BEEF-vdW gives hexagonal BiTlSeTe [P-6m2, hexagonal] a minimum optical phonon frequency ω_min at the Γ point (imaginary modes negative) of 24.65 cm-1.
PET-OMat-S (machine-learned potential) gives TiNi6Ge6 [P6/mmm] a minimum optical phonon frequency ω_min at the Γ point (imaginary modes negative) of -60.36 cm-1.
MACE-MPA-0 (machine-learned potential) gives rhombohedral In2Ga5N7 [R3m, rhombohedral] a minimum optical phonon frequency ω_min at the Γ point (imaginary modes negative) of 45.84 cm-1.
MACE-MPA-0 (machine-learned potential) gives orthorhombic La2Ir3Pd4 [Fmmm, orthorhombic] a minimum optical phonon frequency ω_min at the Γ point (imaginary modes negative) of 38.13 cm-1.
GGA-PBEsol predicts that rhombohedral BaSr2Sc4O9 [R-3m, rhombohedral] has a minimum optical phonon frequency ω_min at the Γ point (imaginary modes negative) of -179.9 cm-1, a one-third of the trace of the high-frequency dielectric tensor of 4.539, a long-wavelength refractive index n_∞ averaged over polarisation directions of 2.130 and a n_e − n_o of 0.075.
GGA-PBEsol gives hexagonal strontium digallide [P6/mmm, hexagonal] (+1.5% uniaxial strain along [1-100]) a minimum optical phonon frequency ω_min at the Γ point (imaginary modes negative) of 75.16 cm-1.
GGA-PBEsol predicts that BaAg2Ge3 [P6/mmm] has a minimum optical phonon frequency ω_min at the Γ point (imaginary modes negative) of -34.69 cm-1.
PET-OMat-S (machine-learned potential) gives SrYFe2O5 [P4/mmm] a minimum optical phonon frequency ω_min at the Γ point (imaginary modes negative) of 17.40 cm-1.
MACE-MPA-0 (machine-learned potential) gives tetragonal CoPt3Al2 [P4mm, tetragonal] a minimum optical phonon frequency ω_min at the Γ point (imaginary modes negative) of 40.84 cm-1.
r²SCAN gives tetragonal MgSc2Fe [P4/mmm, tetragonal] (-1% biaxial strain in the (001) plane) a minimum optical phonon frequency ω_min at the Γ point (imaginary modes negative) of 141.0 cm-1.
MACE-MPA-0 (machine-learned potential) predicts that Zr8NiPtGa2 [P422] has a minimum optical phonon frequency ω_min at the Γ point (imaginary modes negative) of 76.79 cm-1.
PET-OMat-S (machine-learned potential) predicts that tetragonal LaPd5Al4 [P4/mmm, tetragonal] has a minimum optical phonon frequency ω_min at the Γ point (imaginary modes negative) of 47.91 cm-1.
PET-OMat-S (machine-learned potential) predicts that Ti3Co2RuSi3 [Cm] has a minimum optical phonon frequency ω_min at the Γ point (imaginary modes negative) of 106.2 cm-1.
PET-MAD-S 1.6 (machine-learned potential) predicts that orthorhombic Ge3Pb5 [Fmm2, orthorhombic] has a minimum optical phonon frequency ω_min at the Γ point (imaginary modes negative) of 28.19 cm-1.
r²SCAN predicts that tetragonal V5CrFe4 [P4/mmm, tetragonal] (remark: doubtful) has a minimum optical phonon frequency ω_min at the Γ point (imaginary modes negative) of 83.42 cm-1.
PET-OMat-S (machine-learned potential) gives tetragonal VCuCd2 [P4/mmm, tetragonal] (remark: not the ground state) a minimum optical phonon frequency ω_min at the Γ point (imaginary modes negative) of 87.12 cm-1.
MACE-MPA-0 (machine-learned potential) predicts that DyNi2Pb [Fm-3m] has a minimum optical phonon frequency ω_min at the Γ point (imaginary modes negative) of 58.84 cm-1.
PET-OMAD-S+D3(BJ) (machine-learned potential) gives cubic Zr4IrRh3As4 [P-43m, cubic] a minimum optical phonon frequency ω_min at the Γ point (imaginary modes negative) of 117.8 cm-1.
r²SCAN+D3(BJ) gives rhombohedral CS14 [R-3m, rhombohedral] (at 1 GPa) a minimum optical phonon frequency ω_min at the Γ point (imaginary modes negative) of 35.76 cm-1.
MACE-MPA-0+D3(BJ) (machine-learned potential) predicts that CaHfSiGeO7 [P1] has a minimum optical phonon frequency ω_min at the Γ point (imaginary modes negative) of 95.42 cm-1.
PET-OMAD-S (machine-learned potential) gives orthorhombic Ga4Al3N2As5 [Imm2, orthorhombic] a minimum optical phonon frequency ω_min at the Γ point (imaginary modes negative) of 48.12 cm-1.
GGA-PBEsol gives hexagonal strontium nickelate [P6_3mc, hexagonal] a minimum optical phonon frequency ω_min at the Γ point (imaginary modes negative) of 83.65 cm-1, a one-third of the trace of the high-frequency dielectric tensor of 6.677 and a long-wavelength refractive index n_∞ averaged over polarisation directions of 2.584.
Stillinger-Weber (force field) gives rhombohedral Cd3HgZn4Te8 [R3m, rhombohedral] a minimum optical phonon frequency ω_min at the Γ point (imaginary modes negative) of 17.59 cm-1.
PET-OMAD-S+D3(BJ) (machine-learned potential) predicts that trigonal Lu2GeBr2 [P-3m1, trigonal] has a minimum optical phonon frequency ω_min at the Γ point (imaginary modes negative) of 67.36 cm-1.